Computed values

Q: What does GGA-PBEsol give for a (001) thin film of Si2 Ti1 (about 8 Å thick, with Nb for the outermost Ti)?
A: The computed band gap is 0.0 eV.